According to AM05, PbRhCl6 (R-3m) (remark: doubtful: it includes the strain energy of another functional's geometry) has an enthalpy of formation of -0.68 eV per atom.
According to r²SCAN, orthorhombic Al2B4N3P3 (C222) (+1.5% strain applied along the [100] axis) (remark: without LO-TO splitting) has a highest-frequency Γ mode without LO–TO splitting of 895 cm^-1.